Computed values

Crystal  Case  Theory  Remark  Result
amorphous mixed oxide of indium, gallium and zinc in the atomic proportions 4:2:3  In atom (neighbours O at 2.09, 2.11, 2.12, 2.15 and 2.17 Å; nearest metal Zn at 3.07 Å; 3.59 Å from the defect) at interstitial H (charge +1; as a hydroxyl; nearest metals Zn at 2.3 Å, In at 2.6 Å, In at 2.6 Å, Zn at 2.6 Å and In at 3.0 Å)  HSE06 ΔSCF on r2SCAN geometries  not checked against measurements; a learned potential made the glass; the structure isn't a minimum in HSE06; includes a lasting rearrangement of the glass; without the cell's charged background, about 0.2 eV higher per unit of positive charge  core-level In 3d binding-energy shift (relative to its element's mean in the defect-free film) -0.13 eV
amorphous InGaZnO4  Ga atom (bonded to 5 O; 3.51 Å from the defect) at an O vacancy (charge 0; the missing O was bonded to 1 In, 1 Ga and 1 Zn; nearest metals Zn at 1.7 Å, Ga at 1.7 Å, In at 2.5 Å, Ga at 2.6 Å and In at 2.9 Å)  LAK on r2SCAN geometries  such values missed their lab check; a learned potential made the glass; includes a lasting rearrangement of the glass  quadrupole coupling C_Q of ⁷¹Ga -15.2 MHz
gaseous CoO  -  ωB97M-V//PBE0-D3(BJ)  -  energy of the broken-symmetry doublet relative to the quartet 66.6 kJ/mol
adsorbate-free (111) surface of CoSi2 with Si/Co/Si as its top three atomic layers  C atom (bonded to H and 2 C; one of 5 alike) of intact adsorbed aniline, areal coverage of 0.91 per square nanometer  PBEsol ΔSCF on r2SCAN+rVV10 geometries  its lab check passed, but had no case like this  core-level C 1s binding energy (from the Fermi level, calibrated to one measured line) 284.50 eV